First-principles data

LAK gives rhombohedral LiMoC₂ (R-3m, rhombohedral) (remark: doubtful: it includes the strain energy of another functional's geometry) a formation energy of 0.56 eV/atom.
In the lab, ZnSnO3 (R3c) shows a band gap of 3.4 eV. mBJ predicts that LN-type zinc metastannate has a theoretical band-gap energy of 2.65 eV.